- MgSe₃TeZn₃ [#160]: DD-RSH-CAM calculated widest gap near the Fermi level 2.154 eV, calculated gap between filled and empty levels 2.154 eV
- Al₃Au₂Hf₂IrZr [#38], (010) surface, d_slab = 17.5 Å: WC density of states within about 0.2 eV of the Fermi level 0.569 states/eV per atom
- Al₅FeSc [#123], osmium replacing iron, 1/4 substitution: DFT-LDA density of states within about 0.4 eV of the Fermi level 0.416 states/eV per atom
- C₃Hf₂N₄Zr₅ [#8], neutral missing zirconium atom (site 2 of 5), relative to the pure elements, supercell of 42 atoms: PET-OMat-S (machine-learned potential) formation energy 5.58 eV
- β-NaFeO2-type InLiS₂, (100) surface, d_slab = 3.4 Å: HSE06 hybrid DFT surface energy 0.38 J/m2
- Ni₆Sc₂Si [#164], (0001) surface, d_slab = 15.9 Å: r2SCAN meta-GGA surface energy 1.74 J/m2
- Ba2SrInGaSn2 [P1]: DFT (PBEsol) volume 34.1 Å³/atom
- Co₂Sn₃Y₃ [#2], bismuth replacing tin (3-fold site), 1/12 substitution: r2SCAN+SOC (remark: doubtful: it includes the strain energy of another functional's geometry) substitution energy 0.68 eV